First-principles data

aqueous-phase [NbOCl(OH)2(H2O)2], singlet with an octahedral ligand arrangement; B3LYP-D4/C-PCM with 12 explicit outer waters; average niobium–chlorine bond length 2.571 Å; average Nb=O bond length 1.741 Å; average niobium–hydroxide bond distance 1.917 Å; average Nb–O_w bond distance 2.319 Å; number of H-bonds donated to outer-shell waters 6; number of hydrogen bonds accepted from outer-sphere water molecules 5